Calculations on an antimony dopant on a cadmium site (site 2 of 2) in Cd2HgZn3Se6 (space group P3m1, No. 156) (x_Sb = 12.5%) with r²SCAN (remark: doubtful: the moment doesn't fit the electron count, so bands are partly filled on this k-mesh) yield a net spin moment of the cell of 0.778 μB and a largest spin moment on one atom of 0.246 μB.
Calculations on the neutral cobalt vacancy in CdCoC2O6 (space group R-3, No. 148) (40-atom simulation cell) with GGA-PBEsol yield a mean outward shift of the defect site's first shell of neighbours of 0.198 Å and a largest shift of a host atom of 0.338 Å.
Calculations on LaIrPtSi2 (space group P4/nmm, No. 129) with r²SCAN yield a formation energy of -1.20 eV/atom.
Calculations on the neutral oxygen vacancy in α-UOF4 (36-atom simulation cell) with PBEsol+SOC (remark: doubtful: the moment doesn't fit the electron count, so bands are partly filled on this k-mesh) yield a net spin moment of the cell of 1.262 μB, a largest spin moment on one atom of 0.656 μB and a largest orbital moment on one atom, in size of 0.788 μB.